{"compound": "Ce₂Mn₂Zn₁₅", "space_group": "R3̄m, No. 166", "method": "r2SCAN meta-GGA", "V/N [Å^3/atom]": 16.2}
{"compound": "Hg2SiTe4", "space_group": "I-42m", "method": "r2SCAN+rVV10", "E_exf [meV/Å²]": 21.6}
{"compound": "V₃O₅(OH)", "space_group": "Pmn2₁, No. 31", "method": "r2SCAN meta-GGA", "total magnetic moment per atom [μ_B/atom]": 0.40}
{"compound": "BiPtTe", "space_group": "P3m1", "method": "r2SCAN meta-GGA", "V/N [Å^3/atom]": 26.6}
{"compound": "Zr₂SbSe₅I", "space_group": "C2/m, No. 12", "method": "HSE06 hybrid DFT", "calculated electronic band gap [eV]": 1.07}
{"compound": "CdPdF₆", "space_group": "R3̄, No. 148", "method": "r2SCAN+rVV10", "shear elastic modulus [GPa]": 19, "tensile modulus [GPa]": 50}
{"compound": "YMgAl", "space_group": "Imma, No. 74", "method": "r2SCAN meta-GGA", "total magnetic moment per atom [μ_B/atom]": 0.00}
{"compound": "AsTeCl", "space_group": "P6₃mc, No. 186", "method": "r2SCAN+D4, harmonic", "minimum optical phonon frequency at q = 0 (r2SCAN, imaginary given as negative) [cm^-1]": 24, "highest optical phonon frequency at the Gamma point calculated with r2SCAN without LO/TO splitting [cm^-1]": 262, "lowest r2SCAN phonon frequency at zone-boundary points q = G/2 (negative if imaginary) [cm^-1]": 18, "wavenumber of the largest imaginary mode at the r²SCAN level (written as negative, 0 if absent) [cm^-1]": 0, "maximum phonon wavenumber at the r2SCAN level [cm^-1]": 262, "mean vibrational frequency from the r²SCAN functional [cm^-1]": 122}
{"compound": "thallium monofluoride (TlF)", "space_group": "Pbcm, No. 57", "method": "r2SCAN+rVV10", "formation enthalpy [eV/atom]": -1.90, "measured": "formation enthalpy = -312.5 kJ/mol (298 K)"}
{"compound": "CuCo(CO₃)₂", "space_group": "P2₁/c, No. 14", "method": "r2SCAN meta-GGA", "mass per unit volume [g/cm3]": 4.34, "formation energy with respect to competing phases [meV atom⁻¹]": 4, "cohesive energy (E_coh) [eV/atom]": 5.36}
{"compound": "Lu₂Zr₂N", "space_group": "P3̄m1, No. 164", "method": "r2SCAN meta-GGA", "largest atomic magnetic moment [μB]": 0.23, "net magnetization [T]": 0.12, "magnitude of the spin polarisation P at the Fermi energy [%]": 13, "ferromagnetic stabilization energy relative to the lowest competing magnetic order [meV per magnetic atom]": 1}
{"compound": "NiMn₂(BO₃)₂", "space_group": "P2₁2₁2, No. 18", "method": "r2SCAN+U", "V/N [Å^3/atom]": 10.0}
{"compound": "BeFe₄S₅", "space_group": "P4/n, No. 85", "method": "r2SCAN+rVV10", "formation enthalpy [eV/atom]": -0.57}
{"compound": "FeHfTa₄O₁₃", "space_group": "Amm2, No. 38", "method": "DFT (PBE)", "V/N [Å^3/atom]": 13.7}
{"compound": "CoMnF₄", "space_group": "Cmmm, No. 65", "system": "element: Mn", "method": "r2SCAN+U+V (U and V by linear response)", "largest atomic magnetic moment from r²SCAN+U+V [μB]": 4.28}
{"compound": "CaY₃H₆", "space_group": "R3̄m, No. 166", "method": "r2SCAN meta-GGA", "mass per unit volume [g/cm3]": 3.58, "formation energy with respect to competing phases [meV atom⁻¹]": 26, "cohesive energy (E_coh) [eV/atom]": 3.54, "total density of states (TDOS) at EF [per eV per atom]": 0.27}